r²SCAN run on amorphous In-Ga oxide (In:Ga = 1:5), In atom (bonded to 5 O; 3.95 Å from the defect) at an O vacancy holding one H (charge -1; as H on metal; the missing O was bonded to 3 Ga; nearest metals Ga at 2.1 Å, Ga at 2.2 Å, Ga at 2.3 Å, Ga at 3.1 Å and Ga at 3.7 Å) (remark: not checked against measurements; a learned potential made the glass; metals trap two of the electrons, and in HSE06 such forms are almost never as stable as charge +1; includes a lasting rearrangement of the glass; without the cell's charged background, about 0.2 eV higher per unit of positive charge; with the core hole its sign may differ) finished: initial-state In 1s binding-energy shift (relative to its element's mean in the defect-free film) = 0.13 eV, initial-state In 1s binding-energy shift (relative to the same atom without the defect) = 0.13 eV
r2SCAN ΔSCF run on amorphous In-Ga-O with In:Ga = 2:1, In atom (neighbours O at 2.07, 2.08, 2.19, 2.20 and 2.24 Å; nearest metal Ga at 3.28 Å; 2.59 Å from the defect) at an O vacancy (charge +2; the missing O was bonded to 2 In and 1 Ga; nearest metals Ga at 1.8 Å, In at 2.5 Å, In at 2.6 Å, In at 2.9 Å and In at 3.4 Å) (remark: not checked against measurements; a learned potential made the glass; includes a lasting rearrangement of the glass; without the cell's charged background, about 0.2 eV higher per unit of positive charge) finished: core-level In 3d binding-energy shift (relative to its element's mean in the defect-free film) = 0.47 eV